First-principles data

- Ga2BAlN3Sb in Pm, constrained to the Ga2BAlN3As lattice: BLYP density of electronic states g(E) within roughly 0.2 eV on either side of the Fermi level 0.072 states/eV per atom
- Nb2BP in P63/mmc: WC density of electronic states g(E) within roughly 0.2 eV on either side of the Fermi level 0.290 states/eV per atom
- TiMo2 in Fd-3m: PBEsol density of electronic states g(E) within roughly 0.2 eV on either side of the Fermi level 0.573 states/eV per atom, Voigt–Reuss–Hill shear modulus 69.50 GPa, E_Hill 187.8 GPa, stiffness matrix element C11 285.1 GPa, stiffness matrix element C12 172.4 GPa, stiffness matrix element C44 79.93 GPa
- TiMo in Fd-3m: LAK density of electronic states g(E) within roughly 0.2 eV on either side of the Fermi level 1.508 states/eV per atom, mean Fermi velocity ⟨vF⟩ 3.856 10⁵ m/s
- LuCuGe in P63/mmc: r²SCAN density of electronic states g(E) within roughly 0.2 eV on either side of the Fermi level 0.265 states/eV per atom
- PtAgCuAl3 in Pmm2: WC density of electronic states g(E) within roughly 0.2 eV on either side of the Fermi level 0.388 states/eV per atom
- La2Pd2O3N in Fmmm, constrained to the La2Ni2O3N lattice: r2SCAN+rVV10 density of electronic states g(E) within roughly 0.2 eV on either side of the Fermi level 0.184 states/eV per atom
- half-Heusler CuMgBi: HSE06 density of electronic states g(E) within roughly 0.2 eV on either side of the Fermi level 0.144 states/eV per atom